## BPSG oxide with atomic ratios B/Si = 3/14 and P/Si = 2/14 (simulation cell Si28B6P4O75), reaction P=O + H2O → P(OH)-OH of one molecule with one P=O bond, at one 1.46 Å bond picked for a low transition state, with the attacked P bonded to 4 O, and the double bond's O to 1 P, in the product
r2SCAN+rVV10 results
remark: the glass is a bond-switching model; other bonds change too
distance from the attacked P to the double bond's O: 1.60 Å
distance of the molecule's oxygen atom from the attacked phosphorus atom: 1.78 Å
O(molecule)–H(transferred) distance: 2.28 Å
distance from the double bond's O to the transferred H: 0.98 Å